DFT results

bare TiN(100), reaction [CH3S]* + Ru(tmm)(CO)3 → [CH3S]Ru(tmm)(CO)2* + CO (Ru(tmm)(CO)3 = tricarbonyl(trimethylenemethane)ruthenium) at a full inhibitor layer of methanethiol (bound by MeSH → CH3S* + ½ H2; 6.2 per nm²), 1.78 nm² cell
functional: r2SCAN+rVV10
remark: an unconfirmed saddle
Bader charge on the reacting S atom in the transition state: -0.47 e
Bader charge on the reacting Ru atom in the transition state: 0.84 e
Bader charge on the reacting C atom in the transition state: 1.17 e

gaseous VI3, name: vanadium triiodide
functional: ωB97M-V//ωB97X-D3(BJ)
remark: spin-contaminated
V 3d component of the MO emptied upon vertical ionization: 63 %
I 5p component of the MO emptied upon vertical ionization: 35 %
root-mean-square (RMS) radius of the orbital from which the electron is removed in vertical ionization: 1.7 angstrom

bare NiAl (110) substrate, surface Al atom (bonded to 6 Ni and 4 Al, and to F of the adsorbate; 0.1 Å above the adsorbate-free surface's top heavy atom) beside intact adsorbed SiMe3F, surface concentration Γ = 1.08 nm⁻²
functional: RPBE ΔSCF on r2SCAN+rVV10 geometries
remark: its lab check passed, but had no case like this
Al 2p3/2 core-level shift with respect to the substrate line: 0.42 eV

RuAl (Pm3̄m, no. 221), interstitial N, lowest-energy site, N coordinated by 2 Al and 4 Ru, N from NH₃ with H₂ as by-product
functional: RPBE on rescaled r2SCAN geometries
remark: not checked against measurements
energy of solution ΔE_sol (ZPE not included): 1.83 eV
impurity solution energy after r2SCAN zero-point correction: 1.43 eV